First-principles data

DFT (PBEsol) gives the rock-salt AlN (0 0 1) surface (film 6.1 angstroms in thickness) a specific surface energy of 1.59 J m⁻².
PBE+D4 predicts that the CuPt-ordered InP0.5As0.5 (11-20) surface (film 4.2 angstroms in thickness) (remark: doubtful: it includes the strain energy of another functional's geometry) has a specific surface energy of 0.61 J m⁻².
WC predicts that the (10-10) surface of GaAl5N6 (P31m) (4.7 Å film) (remark: doubtful: it includes the strain energy of another functional's geometry) has a specific surface energy of 2.69 J m⁻².
PET-OMat-S (machine-learned potential) predicts that the tetragonal As2Ga3N (1 0 0) surface (I-4m2) (film 3.8 angstroms in thickness) has a specific surface energy of 0.35 J m⁻².
DFT (PBEsol) gives the (100) surface of Si2CGe (Pmn21) (6.6 Å film) a specific surface energy of 0.86 J m⁻².
DFT (PBE) gives the tetragonal N2NbTi (0 0 1) surface (I4_1/amd) (film 10.7 angstroms in thickness) (remark: doubtful: it includes the strain energy of another functional's geometry) a specific surface energy of 1.21 J m⁻².
DFT (PBE) gives the trigonal Ge2SeSnTe2 (0 1 0) surface (P3m1) (film 4.2 angstroms in thickness) a specific surface energy of 0.17 J m⁻².
DFT-LDA predicts that the hexagonal STi (11-20) surface (P-6m2) (film 4.9 angstroms in thickness) has a specific surface energy of 2.06 J m⁻².
PET-OMAD-S (machine-learned potential) predicts that the rhombohedral GeLi2O6W (11-20) surface (R-3) (film 10.1 angstroms in thickness) has a specific surface energy of 1.10 J m⁻².
DFT (PBE) predicts that the (010) surface of PdSe2 (Pa-3) (9.4 Å film) has a specific surface energy of 0.20 J m⁻².
DFT (PBEsol) gives the corundum-type In2O3 (0001) surface (R-3c) (film 7.3 angstroms in thickness) a specific surface energy of 1.14 J m⁻².
PET-OMat-S (machine-learned potential) predicts that the γ-CuTi (0 0 1) surface (film 11.9 angstroms in thickness) has a specific surface energy of 2.38 J m⁻².
MACE-MPA-0 (machine-learned potential) gives the monoclinic Cu5Ni2 (1 0 0) surface (C2/m) (film 8.2 angstroms in thickness) a specific surface energy of 1.68 J m⁻².
r²SCAN+rVV10 gives the tetragonal O3W (1 0 0) surface (P4/ncc) (film 10.5 angstroms in thickness) a specific surface energy of 1.06 J m⁻².
r2SCAN meta-GGA gives the orthorhombic AuPdSn8 (0 1 0) surface (C222) (film 5.8 angstroms in thickness) (remark: doubtful: it includes the strain energy of another functional's geometry) a specific surface energy of 0.33 J m⁻².
r2SCAN meta-GGA predicts that the (11-20) surface of InGaMgO4 (R3m) (8.4 Å film) (remark: doubtful: it includes the strain energy of another functional's geometry) has a specific surface energy of 1.37 J m⁻².